Relaxed structures from a DFT study of the etch step (*Si)SiF3 + F2(g) → *SiF + SiF4(g) (F2 breaking the last Si-Si back bond; once the site has reacted with 2 F2) on Si(110), with one F on each top Si atom

They can include metastable forms, forms that only their symmetry keeps from distorting, and reference structures, such as a clean host or a free molecule. Many lattices were held, and may come from another functional. Learned potentials proposed many of the starting structures, and made any amorphous part.

A slab (14 F, 12 H and 59 Si atoms), relaxed in r2SCAN+rVV10 with the first 24 atoms held:
85
Lattice="11.531 0 0 0 10.8715 0 0 0 22.5" pbc="T T F"
H 0 0.874 6
H 3.844 0.874 6
H 7.687 0.874 6
H 1.922 3.203 6
H 5.766 3.203 6
H 9.609 3.203 6
H 0 6.31 6
H 3.844 6.31 6
H 7.687 6.31 6
H 1.922 8.639 6
H 5.766 8.639 6
H 9.609 8.639 6
Si 0 0 7.214
Si 3.844 0 7.214
Si 7.687 0 7.214
Si 1.922 4.077 7.214
Si 5.766 4.077 7.214
Si 9.609 4.077 7.214
Si 0 5.436 7.214
Si 3.844 5.436 7.214
Si 7.687 5.436 7.214
Si 1.922 9.513 7.214
Si 5.766 9.513 7.214
Si 9.609 9.513 7.214
Si 3.842 1.356 9.118
Si 7.696 1.356 9.132
Si 11.523 1.358 9.123
Si 1.92 2.716 9.13
Si 5.769 2.704 9.104
Si 9.609 2.727 9.128
Si 3.845 6.804 9.123
Si 7.691 6.793 9.141
Si 11.527 6.797 9.125
Si 1.915 8.15 9.128
Si 5.775 8.15 9.12
Si 9.607 8.161 9.143
Si 1.937 4.095 11.037
Si 5.768 4.078 10.996
Si 9.61 4.107 11.033
Si 0.012 5.449 11.049
Si 3.851 5.447 11.037
Si 1.901 9.51 11.045
Si 5.786 9.502 11.039
Si 3.84 10.82 10.995
Si 11.521 10.87 11.038
Si 7.692 0.007 11.062
Si 7.684 5.442 11.074
Si 9.602 9.493 11.094
Si 5.713 2.649 12.843
Si 3.825 1.278 12.901
Si 0.011 1.429 12.897
Si 1.975 2.732 12.946
Si 9.614 2.755 12.938
Si 3.837 6.837 12.931
Si 7.693 1.373 12.992
Si 0.027 6.8 12.976
Si 9.585 8.117 13.037
Si 1.921 8.207 13.003
Si 5.779 8.158 12.967
Si 7.645 6.719 13.061
F 5.493 3.652 14.097
Si 11.524 0.108 14.803
Si 3.867 0.001 14.882
Si 7.689 -0.001 14.919
Si 2.083 4.034 14.91
Si 9.815 4.06 14.875
Si 0.173 5.402 14.866
Si 5.772 9.514 14.888
Si 1.88 9.631 14.923
Si 9.652 9.579 14.91
Si 3.638 5.777 15.015
Si 8.011 5.505 15.107
F 5.014 5.68 15.784
F 7.08 4.462 15.852
F 2.852 6.862 15.888
F 0.01 1.028 16.118
F 3.96 1.028 16.113
F 9.776 3.08 16.144
F 8.197 6.713 16.122
F 7.651 0.961 16.203
F 2.029 3.08 16.194
F 0.08 6.336 16.169
F 5.745 8.535 16.163
F 9.811 8.781 16.288
F 1.664 8.959 16.359

A slab (14 F, 12 H and 59 Si atoms), relaxed in r2SCAN+rVV10 with the first 24 atoms held:
85
Lattice="11.531 0 0 0 10.8715 0 0 0 22.5" pbc="T T F"
H 0 0.874 6
H 3.844 0.874 6
H 7.687 0.874 6
H 1.922 3.203 6
H 5.766 3.203 6
H 9.609 3.203 6
H 0 6.31 6
H 3.844 6.31 6
H 7.687 6.31 6
H 1.922 8.639 6
H 5.766 8.639 6
H 9.609 8.639 6
Si 0 0 7.214
Si 3.844 0 7.214
Si 7.687 0 7.214
Si 1.922 4.077 7.214
Si 5.766 4.077 7.214
Si 9.609 4.077 7.214
Si 0 5.436 7.214
Si 3.844 5.436 7.214
Si 7.687 5.436 7.214
Si 1.922 9.513 7.214
Si 5.766 9.513 7.214
Si 9.609 9.513 7.214
Si 3.843 1.357 9.117
Si 7.697 1.356 9.133
Si 11.523 1.358 9.124
Si 1.92 2.715 9.129
Si 5.77 2.704 9.103
Si 9.61 2.727 9.129
Si 3.845 6.805 9.122
Si 7.691 6.793 9.14
Si 11.527 6.797 9.125
Si 1.913 8.149 9.126
Si 5.777 8.151 9.121
Si 9.606 8.163 9.143
Si 11.521 0 11.041
Si 1.936 4.094 11.035
Si 5.769 4.08 10.993
Si 9.613 4.106 11.035
Si 3.85 5.447 11.035
Si 0.013 5.45 11.049
Si 1.899 9.51 11.041
Si 5.789 9.502 11.039
Si 3.84 10.814 10.988
Si 7.692 0.013 11.067
Si 7.686 5.442 11.074
Si 9.601 9.494 11.094
Si 5.705 2.647 12.836
Si 3.821 1.273 12.889
Si 0.011 1.427 12.904
Si 1.975 2.732 12.944
Si 9.619 2.762 12.946
Si 3.833 6.842 12.927
Si 7.693 1.382 12.999
Si 0.029 6.803 12.976
Si 9.585 8.115 13.032
Si 1.92 8.212 13
Si 5.778 8.157 12.967
Si 7.645 6.718 13.062
F 5.447 3.648 14.084
Si 11.519 0.102 14.812
Si 3.864 0.004 14.873
Si 2.104 4.037 14.907
Si 9.835 4.073 14.881
Si 0.197 5.409 14.867
Si 5.767 9.516 14.886
Si 1.881 9.632 14.922
Si 9.645 9.571 14.906
Si 7.687 10.87 14.919
Si 3.667 5.775 15.009
Si 8.006 5.487 15.099
F 5.068 5.689 15.735
F 7.088 4.394 15.79
F 2.898 6.845 15.913
F 0.005 1.025 16.125
F 3.955 1.035 16.101
F 9.786 3.093 16.15
F 8.131 6.673 16.147
F 7.653 0.949 16.211
F 2.039 3.087 16.193
F 0.108 6.345 16.169
F 5.733 8.546 16.166
F 9.79 8.751 16.274
F 1.686 8.945 16.354

A slab (18 F, 12 H and 60 Si atoms), relaxed in r2SCAN+rVV10 with the first 24 atoms held:
90
Lattice="11.531 0 0 0 10.8715 0 0 0 27.5" pbc="T T F"
H 0 0.874 6
H 3.844 0.874 6
H 7.687 0.874 6
H 1.922 3.203 6
H 5.766 3.203 6
H 9.609 3.203 6
H 0 6.309 6
H 3.844 6.309 6
H 7.687 6.309 6
H 1.922 8.639 6
H 5.766 8.639 6
H 9.609 8.639 6
Si 0 0 7.214
Si 3.844 0 7.214
Si 7.687 0 7.214
Si 1.922 4.077 7.214
Si 5.766 4.077 7.214
Si 9.609 4.077 7.214
Si 0 5.436 7.214
Si 3.844 5.436 7.214
Si 7.687 5.436 7.214
Si 1.922 9.513 7.214
Si 5.766 9.513 7.214
Si 9.609 9.513 7.214
Si 0.015 1.394 9.095
Si 3.849 1.364 9.13
Si 7.677 1.37 9.118
Si 1.942 2.731 9.125
Si 9.601 2.718 9.117
Si 0.006 6.78 9.12
Si 7.67 6.793 9.118
Si 1.923 8.142 9.132
Si 5.752 8.149 9.121
Si 9.615 8.13 9.097
Si 5.763 2.742 9.18
Si 3.849 6.773 9.153
Si 9.653 9.561 10.94
Si 0.02 0.048 10.993
Si 9.58 4.09 11.022
Si 0.004 5.394 11.018
Si 7.674 5.454 11.046
Si 1.899 9.511 11.045
Si 5.746 9.522 11.024
Si 7.693 10.832 10.99
Si 3.817 10.857 11.032
Si 1.943 4.072 11.058
Si 3.854 5.436 11.111
Si 5.77 4.058 11.177
Si 7.769 6.974 12.832
Si 9.717 8.21 12.812
Si 7.719 1.218 12.948
Si 11.504 1.436 12.886
Si 9.543 2.717 12.919
Si 0.014 6.762 12.903
Si 3.801 1.264 12.996
Si 5.787 2.529 13.037
Si 1.942 2.735 12.99
Si 3.857 6.841 13.003
Si 1.896 8.157 12.972
Si 5.772 8.224 12.97
F 6.229 5.09 14.371
Si 7.729 5.648 14.717
Si 11.451 0.088 14.767
Si 9.487 4.091 14.822
Si 11.413 5.416 14.822
Si 9.676 9.445 14.77
Si 1.823 4.095 14.92
Si 1.748 9.552 14.878
Si 7.769 10.732 14.899
Si 3.72 10.759 14.937
Si 5.738 9.529 14.95
Si 3.383 5.865 15.111
Si 5.742 2.868 15.361
F 4.311 3.361 15.808
F 2.474 6.995 15.784
F 5.797 1.408 15.987
F 9.759 8.446 16.022
F 11.417 1.012 16.075
F 4.59 5.821 16.138
F 7.601 6.423 16.088
F 8.152 0.769 16.172
F 1.713 3.172 16.221
F 9.521 3.221 16.162
F 6.831 3.61 16.239
F 11.366 6.293 16.163
F 5.7 8.511 16.192
F 3.426 0.764 16.253
F 1.43 9.033 16.364
F 3.68 2.7 18.517
F 4.252 3.976 18.601

A slab (18 F, 12 H and 60 Si atoms), relaxed in r2SCAN+rVV10 with the first 24 atoms held:
90
Lattice="11.531 0 0 0 10.8715 0 0 0 27.5" pbc="T T F"
H 0 0.874 6
H 3.844 0.874 6
H 7.687 0.874 6
H 1.922 3.203 6
H 5.766 3.203 6
H 9.609 3.203 6
H 0 6.309 6
H 3.844 6.309 6
H 7.687 6.309 6
H 1.922 8.639 6
H 5.766 8.639 6
H 9.609 8.639 6
Si 0 0 7.214
Si 3.844 0 7.214
Si 7.687 0 7.214
Si 1.922 4.077 7.214
Si 5.766 4.077 7.214
Si 9.609 4.077 7.214
Si 0 5.436 7.214
Si 3.844 5.436 7.214
Si 7.687 5.436 7.214
Si 1.922 9.513 7.214
Si 5.766 9.513 7.214
Si 9.609 9.513 7.214
Si 0.015 1.394 9.094
Si 3.849 1.364 9.129
Si 7.677 1.37 9.121
Si 1.942 2.731 9.124
Si 9.601 2.719 9.118
Si 0.005 6.78 9.121
Si 7.67 6.792 9.118
Si 1.922 8.141 9.132
Si 5.753 8.149 9.121
Si 9.614 8.131 9.098
Si 5.763 2.742 9.18
Si 3.849 6.774 9.151
Si 9.65 9.564 10.94
Si 0.019 0.048 10.992
Si 9.579 4.087 11.025
Si 0.003 5.392 11.019
Si 7.674 5.453 11.046
Si 1.898 9.512 11.044
Si 5.747 9.522 11.023
Si 7.69 10.838 10.998
Si 3.817 10.855 11.03
Si 1.942 4.071 11.057
Si 3.853 5.436 11.107
Si 5.768 4.06 11.176
Si 7.774 6.973 12.83
Si 9.72 8.21 12.81
Si 11.5 1.433 12.885
Si 9.539 2.715 12.923
Si 0.016 6.762 12.903
Si 7.709 1.223 12.961
Si 3.8 1.26 12.994
Si 5.774 2.541 13.043
Si 1.941 2.729 12.986
Si 3.858 6.842 12.996
Si 1.896 8.159 12.971
Si 5.775 8.22 12.966
F 6.239 5.094 14.381
Si 7.741 5.653 14.719
Si 11.45 0.087 14.768
Si 9.493 4.091 14.825
Si 11.421 5.413 14.822
Si 9.677 9.444 14.769
Si 1.83 4.088 14.915
Si 5.737 9.518 14.949
Si 1.749 9.552 14.878
Si 7.767 10.726 14.908
Si 3.723 10.754 14.934
Si 3.388 5.863 15.101
Si 5.737 2.872 15.369
F 2.471 6.988 15.774
F 5.81 1.39 15.937
F 4.326 3.353 15.886
F 9.766 8.442 16.019
F 11.414 1.015 16.074
F 4.592 5.82 16.13
F 7.614 6.431 16.089
F 8.152 0.745 16.193
F 1.718 3.168 16.217
F 9.526 3.22 16.165
F 6.853 3.592 16.231
F 11.374 6.287 16.165
F 5.691 8.498 16.188
F 3.44 0.76 16.251
F 1.438 9.031 16.365
F 5.363 2.392 18.58
F 6.627 1.794 18.668

A slab (18 F, 12 H and 60 Si atoms), relaxed in r2SCAN+rVV10 with the first 24 atoms held:
90
Lattice="11.531 0 0 0 10.8715 0 0 0 27.5" pbc="T T F"
H 0 0.874 6
H 3.844 0.874 6
H 7.687 0.874 6
H 1.922 3.203 6
H 5.766 3.203 6
H 9.609 3.203 6
H 0 6.309 6
H 3.844 6.309 6
H 7.687 6.309 6
H 1.922 8.639 6
H 5.766 8.639 6
H 9.609 8.639 6
Si 0 0 7.214
Si 3.844 0 7.214
Si 7.687 0 7.214
Si 1.922 4.077 7.214
Si 5.766 4.077 7.214
Si 9.609 4.077 7.214
Si 0 5.436 7.214
Si 3.844 5.436 7.214
Si 7.687 5.436 7.214
Si 1.922 9.513 7.214
Si 5.766 9.513 7.214
Si 9.609 9.513 7.214
Si 3.84 1.35 9.129
Si 7.695 1.348 9.136
Si 11.527 1.359 9.119
Si 1.925 2.715 9.127
Si 5.767 2.692 9.086
Si 9.605 2.721 9.124
Si 3.847 6.804 9.127
Si 7.686 6.798 9.136
Si 11.53 6.8 9.126
Si 1.922 8.157 9.133
Si 5.77 8.157 9.125
Si 9.605 8.161 9.141
Si 1.945 4.098 11.03
Si 5.767 4.063 10.963
Si 9.594 4.103 11.024
Si 0.005 5.428 11.034
Si 3.863 5.446 11.045
Si 5.776 9.513 11.047
Si 3.847 10.854 11.047
Si 11.527 10.861 11.023
Si 7.688 0.007 11.077
Si 7.669 5.444 11.063
Si 1.915 9.509 11.06
Si 9.604 9.497 11.087
Si 0.007 1.437 12.859
Si 1.96 2.737 12.936
Si 5.743 2.699 12.854
Si 9.6 2.74 12.92
Si 3.844 1.322 12.98
Si 7.682 1.363 13.02
Si 0.013 6.759 12.961
Si 3.865 6.814 12.964
Si 7.638 6.755 13.03
Si 1.914 8.149 12.984
Si 9.601 8.104 13.009
Si 5.77 8.194 12.99
F 5.645 3.859 13.985
Si 11.524 0.113 14.745
Si 1.997 4.021 14.899
Si 9.736 4.033 14.859
Si 0.093 5.377 14.868
Si 5.762 9.533 14.943
Si 1.835 9.577 14.872
Si 9.685 9.556 14.874
Si 3.801 10.829 14.918
Si 7.727 10.83 14.938
Si 3.556 5.743 15.042
Si 8.043 5.604 15.082
F 2.771 6.888 15.836
F 7.036 4.795 15.988
F 4.796 5.492 15.977
F 8.461 6.844 15.989
F 0.005 1.029 16.062
F 5.776 2.346 16.067
F 9.67 3.063 16.134
F 3.653 0.857 16.243
F 1.993 3.062 16.18
F 0.012 6.321 16.163
F 5.747 8.495 16.171
F 7.876 0.829 16.284
F 9.918 8.866 16.298
F 1.581 8.957 16.326
Si 5.758 2.307 17.639
F 5.696 0.821 18.116
F 4.498 3.084 18.131
F 7.046 2.979 18.201
